Simulation summary

crystal, symmetry, system, theory, conduction band minimum below the vacuum level [eV], measured
wurtzite AlN, P63mc, "(10-10) face, 21.4 Å thick film", LDA, 3.1, AlN (P63mc): electron affinity = 1.9 eV